| Formula | System | Method | Remark | Result |
|---|---|---|---|---|
| near-interface Si dangling bond backed by three C, Al2O3 on 4H-SiC(0001) | 0.8 Å into the 4H-SiC from interface 1, the Si face, (0001), of 4H-SiC against Al2O3, total charge 0, reaction: Si• + NH3 → Si-NH2 + H | HSE06 | one path at one site in one model; an end point may not be fully relaxed; the path dips below its start; not checked against measurements | energy of the initial state relative to the neutral dangling bond alone and NH3 in the gas 0.40 eV |
| arsenic dangling bond with two Ga back-bond neighbors near the interface between Al2O3 and As-terminated GaAs(001) | 0.7 Å into the GaAs from interface 1, the upper As-terminated (001) face of GaAs against Al2O3, total charge 0, reaction: among the atoms of As• + NH3, a step that breaks As-As, Al-N and N-H and forms As-N, As-H and Al-N | RPBE | one path at one site in one model; not checked against measurements | energy of the initial state relative to the neutral dangling bond alone and NH3 in the gas 0.36 eV; energy of the final state relative to the neutral dangling bond alone and NH3 in the gas 1.08 eV |